Simulation summary

1. bare β-Si3N4(0001), reaction MeOH → OMe* + H* (dissociative adsorption), 1.50 nm² cell: r2SCAN+rVV10 (remark: this method missed its lab check on barriers; no saddle was found; the barrier from the intact adsorbed state is unknown) activation barrier (from the start of the path) 0.00 eV
2. hydroxylated α-cristobalite SiO2(101) surface with a single-silanol density of 4.9 OH/nm², etch step (*O)3Si(OH) + H2O(g) → (*O)2Si(OH)2 + *OH (H2O breaking the Si-O back bond), simulation cell with a 1.63 nm² cross-section parallel to the surface: rev-vdW-DF2//r2SCAN+rVV10 (remark: r2SCAN+rVV10 missed its lab check on barriers) activation energy from the adsorbed state 1.63 eV, E_TS relative to the separated reactants 0.95 eV, barrier height for the reverse reaction 0.52 eV
3. Si0.5Ge0.5(100)-2×1 surface with one chlorine atom bonded to each end of every dimer, reaction Cl* + B2H6 → H* + B2H5Cl, cell footprint 1.22 nm²: ωB97M-V//r2SCAN+rVV10 (remark: r2SCAN+rVV10 missed its lab check on barriers; a lower path may exist; one random arrangement of the alloy) activation barrier from the adsorbed state 1.90 eV, apparent activation energy relative to the separated reactants 1.69 eV
4. Ge(111) with a monolayer of H (one on each outermost Ge atom), etch step (*Ge)GeF3 + HF(g) → *GeH + GeF4(g) (HF breaking the last Ge-Ge back bond; once the site has reacted with 2 HF), computational cell spanning 1.25 nm² in the surface plane: rev-vdW-DF2//r2SCAN+rVV10 (remark: r2SCAN+rVV10 missed its lab check on barriers; a barrierless path may exist; other bonds change too) activation energy from the adsorbed state 1.94 eV, E_TS (relative to separated reactants) 1.57 eV
5. stepped Si(001)-(2×1) with rebonded SB steps, Cl-terminated except at the reaction site, reaction CH3* + H* → CH4(g) (recombinative desorption) at two neighbouring rebonded atoms at a step's foot (Si-CH3 and Si-H), cell cross-section 4.73 nm² parallel to the surface: r2SCAN+rVV10 (remark: this method missed its lab check on barriers; a state with two lone dangling bonds may have a lower, spin-polarized form) ΔE‡ 3.01 eV, reverse activation energy from the adsorbed products 0.97 eV
6. 4H-SiC(0001) with single-bilayer steps and hydrogen passivation everywhere but the reaction site, reaction SiH2Cl* + H* → SiH2* + HCl(g) (elimination from an adsorbed fragment; the group's Cl leaves with the other site's H, and its Si atom bonds to that site) at an atom of a step's edge and a top atom bonded to it (C-SiH2Cl and Si-H), cell cross-section 2.62 nm² parallel to the surface: RPBE//r2SCAN+rVV10 (remark: not checked against measurements) reaction barrier referenced to the starting point of the path 2.46 eV, reverse activation energy from the adsorbed products 0.40 eV
7. clean Cu(111) surface, reaction triazole → C2H2N3* + H* (by C-H scission; triazole = 1,2,4-triazole), cell footprint 0.88 nm²: RPBE//r2SCAN+rVV10 (remark: r2SCAN+rVV10 missed its lab check on barriers) activation barrier from the adsorbed state 1.45 eV, apparent activation energy relative to the separated reactants 1.40 eV
8. bare Mo(110), reaction Mo(PhEt)2 → C16H19Mo* + H* (by C-H scission; Mo(PhEt)2 = bis(ethylbenzene)molybdenum) at a full inhibitor layer of acetic acid (bound by AcOH → C2H3O* + O* + ½ H2; 3.9 per nm²), 1.54 nm² cell: optB88-vdW//r2SCAN+rVV10 (remark: not checked against measurements; its electronic state is in doubt) activation barrier from the adsorbed state 2.85 eV
9. otherwise H-covered Si(001)-2×1, with one P atom in the nearest like top site that isn't bonded to the site, reaction SiH2Cl2(g) → SiH2Cl* + Cl* (dissociative adsorption) at the two atoms of one dimer (bare Si and bare Si), no H on P, 2.36 nm² cell: HSE06-D3(BJ)//r2SCAN+rVV10 (remark: r2SCAN+rVV10 missed its lab check on barriers) activation energy from the adsorbed state 0.03 eV, TS energy vs. separated reactants -0.52 eV, reverse activation barrier E_a(rev) 2.06 eV, maximum uphill energy along the reaction pathway, from any state to any later one 0.03 eV
10. bare TiN(100), reaction [C4H7O]* + Ru(PhEt)(Et-chd) → [C4H7O]Ru(PhEt)* + Et-chd (Ru(PhEt)(Et-chd) = (1-ethyl-1,4-cyclohexadiene)(ethylbenzene)ruthenium) at a full inhibitor layer of butanal (bound by butanal → C4H7O* + ½ H2; 5.6 per nm²), 1.78 nm² cell: r2SCAN+rVV10 (remark: not checked against measurements; from a constrained structure, not a true saddle; its electronic state is in doubt) activation barrier from the adsorbed state 5.08 eV
11. OH-terminated amorphous HfO2 (6.7 OH nm⁻²), reaction C2H5S* → C2H4 + S* + H* at a full inhibitor layer of ethanethiol (bound by EtSH + OH* → C2H5S* + H2O; 3.3 per nm²), cell footprint 1.19 nm²: r2SCAN+rVV10 (remark: this method missed its lab check on layers' densities and losses; one patch of a glass that a learned potential made; the reference surface relaxed to a lower form) energy barrier to reaction 2.08 eV, energy of reaction to the adsorbed products 1.33 eV, overall reaction energy to the desorbed, non-interacting products 1.74 eV, desorption energy of the gaseous by-product 0.41 eV